Ag2ZnSiO4 (space group Pc, #7)
functional: DD-RSH-CAM with spin-orbit coupling
computed excess of the least direct gap over the band gap by DD-RSH-CAM: 0.12 eV

ZnAlAsS (space group Pca21, #29)
functional: r²SCAN
volume: 21 Å³ per atom

tetragonal Fe3B (space group I-4), (110) surface
functional: RPBE
adsorption energy of H by RPBE: -0.044 eV

ErSiH (space group Cmcm)
functional: r²SCAN
volume: 14 Å³ per atom

Y3Fe2Ga3O12 garnet
functional: r2SCAN+U
density: 5.51 g/cm³
energy above competing phases: -5 meV/atom

InAlO2 (space group R-3m, #166), fluorine at an interstitial site
functional: r²SCAN
remark: with one O atom pushed out of its site, may include the filling of a band, with the framework broken
binding energy of one added F atom: 1.20 eV

hexagonal Rb2MnF6, neutral manganese vacancy
functional: r2SCAN+U
change of the net moment by a vacancy: -1 μB

Y17GaIr6O36(001) surface (space group P1, #1)
functional: r²SCAN
remark: may be polar
surface energy: 1.3 J/m²